GeSn5N8 (Pm)
functional: PET-OMAD-S+D3(BJ) (machine-learned potential)
remark: without LO-TO splitting
top zone-centre optical mode: 822 cm⁻¹

rhombohedral LiFeC2O6 (#155), +0.75% uniaxial deformation along [0001]
functional: PBE+U
net spin moment: 0.50 μB per atom

PdNiSi2 (P4mm), at 1.5 GPa
functional: PBEsol
remark: without LO-TO splitting
top zone-centre optical mode: 396 cm⁻¹

hexagonal RuGe (#194), initialized in the wurtzite phase
functional: r2SCAN
ΔEf: 0.21 eV/atom

Cd2ZnCl6, nanosheet, ε_biax = +2.4% in plane
functional: SevenNet-0 (machine-learned potential)
E_strain: 6.341 meV per atom
avg. in-plane σ2D (tension > 0): 0.962 N/m

orthorhombic Fe2PtNi (#65), (010)-plane biaxial strain: -2%
functional: PBE
DOS within ~0.2 eV of EF: 0.627 states/eV per atom
spin polarization around the Fermi energy: -33.61 %
largest atomic spin magnetic moment: 2.696 μ_B

WMo3O12, nanosheet
functional: HSEsol
calculated E_gap: 1.07 eV

cubic K2InBO4 (#216)
functional: r2SCAN
V/N: 15.9 Å³ per atom